1. S on Si's site with added H near the interface of SiO2 on Si(001) (model 3), 3.7 Å into the Si from interface 1: DFT (r2SCAN) (remark: one site in one model; shallow levels aren't counted) stable charge state throughout the Si band gap 1 e
2. O vacancy with added H and OH near the interface of Si4O5N2 on Si(001), 0.3 Å into the amorphous Si4O5N2 from interface 1: HISS (remark: one site in one model; shallow levels aren't counted; a lower structure may be missing; its depth differs with its charge) stable charge state throughout the Si band gap 0.00 e